Simulation summary

When the reaction TaCp(NH)(CO)* → TaCpN(CO)* + H* on N-terminated ε-TaN(10-11) is calculated with r2SCAN+rVV10//rev-vdW-DF2 (remark: the same calculation in rev-vdW-DF2 missed its lab check), the Ea from the adsorbed reactant is 1.27 eV. We ran r2SCAN+rVV10 on rescaled r2SCAN geometries on a Cl interstitial defect (Clᵢ) in cubic CoAl in #221 (in equilibrium with HCl and H₂ at 1 bar each, compound phases excluded) (remark: not checked against measurements; run without spin, though r2SCAN would give the crystal moments; the small cell strains the interstitial, raising its energy) and found that its log10 of the chlorine solubility (atoms per host atom) at 100 °C is -120.4, its log10 of the chlorine solubility (atoms per host atom) at 400 °C is -68.9 and its log10 of the chlorine solubility (atoms per host atom) at 800 °C is -44.9. We ran HSE06-D3(BJ)//r2SCAN+rVV10 on the reaction SiH2* → SiH* + H* (decomposition of an adsorbed fragment; the group's H moves to a surface Si atom that is bonded to its site) bridging neighbouring atoms of two dimers in one row (Si and Si) on otherwise clean 2×1-reconstructed Si(001) with one P atom at the closest like top site that shares no bond with the site (A = 2.36 nm² per surface cell) (remark: r2SCAN+rVV10 missed its lab check on barriers) and found that its activation energy barrier (Ea) is 1.14 eV. When an O atom (bonded to 2 In and 2 Zn at 1.91 to 2.36 Å) in amorphous In-Ga-Zn oxide (In:Ga:Zn = 2:1:3) (defect-free, quenched sample 1) is calculated with r2SCAN with semicore states (remark: such values missed their lab check; a learned potential made the glass; the sign means little, as η is near 1), the nuclear quadrupole coupling constant C_Q of ¹⁷O is -1.94 MHz. We ran ωB97M-V//ωB97X-D3(BJ) on gaseous Cu(CO) (name: carbonylcopper) (remark: not checked against measurements; a ground state's spin is unsure) and found that its adiabatic electron affinity (optimised anion fragmented but still loosely held together) is 0.82 eV and its vertical detachment energy (VDE) of the anion as a loosely bound fragment complex is 1.14 eV. We ran BEEF-vdW on rev-vdW-DF2 geometries on an ordered monolayer of the phosphonic acid C4H11O3P (R-PO(OH)2 → RPO3* + H2, R = butyl) on pristine (110) facet of W (grafting density 4.72 molecules/nm², 1 per simulation cell) (remark: this kind of calculation missed its lab check; such changes were mostly too negative) and found that its work function change upon coating is -1.60 eV. We ran ωB97X-D3(BJ) on gaseous Lu(OH) (name: hydroxolutetium) and found that its Lu partial atomic charge (Hirshfeld) is 0.28 e and its charge on the hydroxy group from Hirshfeld population analysis is -0.28 e. When the vacancy–vacancy complex (VSi–VSi) in Si (lowest-energy structure taken separately for each charge) is calculated with HSE06 (remark: the spin is unsure), the P_min (q = -1, EF at VBM), lowest principal value of the elastic dipole tensor Pij (P > 0 for expansion) is -29.3 eV, the second-largest principal value of the elastic dipole tensor Pij at q = -1 with the Fermi level at the valence band edge (positive sign for expansion) is -12.4 eV and the highest elastic dipole principal value for the defect with charge -1, Fermi level at the top of the valence band (expansion positive) is -8.0 eV.